DFT results

1. CoPd3 [P4/mmm], (110) surface, 7.6 Å film: r2SCAN ⟨dNN⟩ 2.588 Å, film thickness measured between the outermost atomic centers 5.799 Å, minimum interatomic distance 2.513 Å
2. BaEr2NiO5 (100) surface [Immm], 3.7 Å thick film: PBEsol ⟨dNN⟩ 2.136 Å, film thickness measured between the outermost atomic centers 2.705 Å, minimum interatomic distance 2.010 Å
3. Ni6ZnGa8 (10-11) surface [R-3], 11.1 Å thick film: r2SCAN ⟨dNN⟩ 2.376 Å, film thickness measured between the outermost atomic centers 10.02 Å, minimum interatomic distance 2.309 Å
4. Ba2In2Bi2P (010) surface [C2/m], 10.8 Å thick film: r2SCAN ⟨dNN⟩ 2.863 Å, film thickness measured between the outermost atomic centers 9.037 Å, minimum interatomic distance 2.508 Å
5. LiTaO3 (lithium metatantalate) [Cmcm], (010) slab, 15.1 Å thick film: PBEsol ⟨dNN⟩ 1.881 Å, film thickness measured between the outermost atomic centers 13.56 Å, minimum interatomic distance 1.784 Å
6. CuS2 [R-3m], (10-10) surface, 8.4 Å film: r2SCAN ⟨dNN⟩ 2.121 Å, film thickness measured between the outermost atomic centers 9.340 Å, minimum interatomic distance 1.979 Å
7. HfZrS2Te2 [P2/m], sheet, 1 layer: r2SCAN+rVV10 ⟨dNN⟩ 2.654 Å, thickness t measured between outermost atomic centres 3.762 Å, unit-cell edge length a 3.796 Å, lattice parameter b 6.569 Å
8. In3GaPAs3 (11-20) surface [P3m1], 8.4 Å thick film: HSE06 ⟨dNN⟩ 2.518 Å, film thickness measured between the outermost atomic centers 7.030 Å, minimum interatomic distance 2.414 Å
9. RuNi2Cu (11-20) surface [P-6m2], 7.7 Å thick film: PBEsol ⟨dNN⟩ 2.429 Å, film thickness measured between the outermost atomic centers 6.213 Å, minimum interatomic distance 2.397 Å
10. YZrB4 (11-20) surface [P6/mmm], 4.8 Å thick film: r2SCAN ⟨dNN⟩ 2.030 Å, film thickness measured between the outermost atomic centers 3.747 Å, minimum interatomic distance 1.703 Å
11. CsLiCd3O4 [Cm], (010) surface, 5.6 Å film: PBEsol ⟨dNN⟩ 2.134 Å, film thickness measured between the outermost atomic centers 4.151 Å, minimum interatomic distance 1.905 Å
12. Pd4NiAl5 (110) surface [P4/mmm], 8.5 Å thick film: r2SCAN ⟨dNN⟩ 2.533 Å, film thickness measured between the outermost atomic centers 6.499 Å, minimum interatomic distance 2.367 Å
13. CaZrIr2 (110) surface [P4/mmm], 6.8 Å thick film: r2SCAN ⟨dNN⟩ 2.796 Å, film thickness measured between the outermost atomic centers 5.314 Å, minimum interatomic distance 2.649 Å
14. CaZnGa3, (100) film, about 8 Å thick, with Eu for the outermost Ca: PBEsol ⟨dNN⟩ 2.673 Å, thickness t measured between outermost atomic centres 6.612 Å, substituent–host NN distance in the slab 3.166 Å
15. ScVO3 [Pnma], (001) surface, 10.0 Å film: r2SCAN ⟨dNN⟩ 1.974 Å, film thickness measured between the outermost atomic centers 9.114 Å, minimum interatomic distance 1.873 Å
16. MgHgI2 (11-20) surface [R-3m], 12.3 Å thick film: r2SCAN ⟨dNN⟩ 2.918 Å, film thickness measured between the outermost atomic centers 10.93 Å, minimum interatomic distance 2.705 Å